Simulation summary

| compound | symmetry | system | theory | remark | result |
|---|---|---|---|---|---|
| orthorhombic CaCuSn | Imm2 | crystal structure from r2SCAN, cell edges a, c, b in order of increasing length | LAK | - | ballistic-limit conductance per cross-sectional area, current crossing the (001) plane 0.216 ×10¹⁵ S/m²; ballistic-limit conductance per cross-sectional area, current crossing the (100) plane 0.389 ×10¹⁵ S/m²; ballistic-limit conductance per cross-sectional area, current crossing the (010) plane 0.218 ×10¹⁵ S/m²; ballistic-limit conductance per cross-sectional area, current crossing the (110) plane 0.383 ×10¹⁵ S/m²; ballistic-limit conductance per cross-sectional area, current crossing the (101) plane 0.353 ×10¹⁵ S/m²; ballistic-limit conductance per cross-sectional area, current crossing the (011) plane 0.219 ×10¹⁵ S/m² |
| monoclinic Ni<sub>3</sub>Sn<sub>4</sub> | C2/m | - | LAK | not checked against measurements | ballistic-limit conductance per cross-sectional area, current crossing the (001) plane 0.484 ×10¹⁵ S/m²; ballistic-limit conductance per cross-sectional area, current crossing the (100) plane 0.397 ×10¹⁵ S/m²; ballistic-limit conductance per cross-sectional area, current crossing the (010) plane 0.620 ×10¹⁵ S/m²; ballistic-limit conductance per cross-sectional area, current crossing the (110) plane 0.601 ×10¹⁵ S/m²; ballistic-limit conductance per cross-sectional area, current crossing the (101) plane 0.426 ×10¹⁵ S/m²; ballistic-limit conductance per cross-sectional area, current crossing the (011) plane 0.602 ×10¹⁵ S/m² |
| Ta3B4 | Immm | - | r²SCAN with spin–orbit coupling | not checked against measurements | ballistic-limit conductance per cross-sectional area, current crossing the (111) plane 0.682 ×10¹⁵ S/m²; mean ballistic G/A, averaged over all planes 0.667 ×10¹⁵ S/m² |
| YCoGe2 | Cmcm | - | PBEsol | not checked against measurements | ballistic-limit conductance per cross-sectional area, current crossing the (111) plane 0.667 ×10¹⁵ S/m²; mean ballistic G/A, averaged over all planes 0.567 ×10¹⁵ S/m² |
| orthorhombic YCoSi<sub>2</sub> | Cmcm | - | r2SCAN | not checked against measurements | ballistic-limit conductance per cross-sectional area, current crossing the (111) plane 0.688 ×10¹⁵ S/m²; mean ballistic G/A, averaged over all planes 0.589 ×10¹⁵ S/m² |
| orthorhombic Pd<sub>3</sub>Be | Cmcm | - | r2SCAN | not checked against measurements | ballistic-limit conductance per cross-sectional area, current crossing the (001) plane 0.540 ×10¹⁵ S/m²; ballistic-limit conductance per cross-sectional area, current crossing the (100) plane 0.736 ×10¹⁵ S/m²; ballistic-limit conductance per cross-sectional area, current crossing the (010) plane 0.575 ×10¹⁵ S/m²; ballistic-limit conductance per cross-sectional area, current crossing the (110) plane 0.713 ×10¹⁵ S/m²; ballistic-limit conductance per cross-sectional area, current crossing the (101) plane 0.700 ×10¹⁵ S/m²; ballistic-limit conductance per cross-sectional area, current crossing the (011) plane 0.532 ×10¹⁵ S/m² |